Computed values

With r²SCAN, we obtain for Ru$_{2}$RhPt (space group P4mm) a formation energy of 0.00 eV per atom. With r²SCAN, we obtain for Cu$_{4}$MnTeSe$_{3}$ (space group Cm) a formation energy of -0.31 eV per atom. With PBEsol, we obtain for SrMg$_{6}$Al$_{2}$ (space group P4/mmm) a formation energy of -0.07 eV per atom. Calculations on monoclinic Y₂OIBr (space group C2/m, no. 12) with r2SCAN+D3(BJ) yield a formation energy of -2.51 eV per atom. Calculations on Ta$_{3}$NbW$_{4}$ (space group I4mm) with r²SCAN yield a formation energy of -0.07 eV per atom. Calculations on CaScAu$_{4}$ (space group P4/mmm) with r2SCAN+rVV10+SOC (remark: doubtful: it includes the strain energy of another functional's geometry) yield a formation energy of -0.74 eV per atom. Calculations on SrAg2GeSi (space group I4mm) with PET-OMat-S (machine-learned potential) yield a formation energy of -0.32 eV per atom. Calculations on ScZrAl (space group I4mm) with r2SCAN+SOC (remark: doubtful: it includes the strain energy of another functional's geometry) yield a formation energy of -0.34 eV per atom. With SOGGA11, we obtain for Ca$_{3}$Mg$_{2}$AgTl$_{6}$Al$_{3}$ (space group F222) (remark: doubtful: it includes the strain energy of another functional's geometry) a formation energy of -0.25 eV per atom. With HSE06, we obtain for CoNi$_{2}$Cu (space group R-3m) (remark: doubtful: it includes the strain energy of another functional's geometry) a formation energy of 0.03 eV per atom. With r²SCAN, we obtain for MgFeRhPt (space group F-43m) a formation energy of -0.49 eV per atom. Calculations on Pd$_{2}$PtB$_{2}$ (space group C2) with PBEsol yield a formation energy of -0.22 eV per atom. Calculations on NiC2N2S2 (space group C2/m) with r2SCAN+rVV10 yield a formation energy of 0.03 eV per atom. When NiC2N2S2 (C2/m) is measured, the formation enthalpy is 22.8 kcal/mol, or 0.141 eV/atom (298 K). Calculations on Ni$_{2}$Fe$_{2}$Co$_{2}$Pd (space group Pm) with HSE06 (remark: doubtful: it includes the strain energy of another functional's geometry) yield a formation energy of -0.08 eV per atom. Calculations on SrWGaO$_{5}$ (space group C2/c) with HSE06 (remark: doubtful: it includes the strain energy of another functional's geometry) yield a formation energy of -2.29 eV per atom. With SevenNet-0 (machine-learned potential), we obtain for U$_{4}$Pd$_{3}$PtAu$_{16}$ (space group P-43m) a formation energy of -0.13 eV per atom.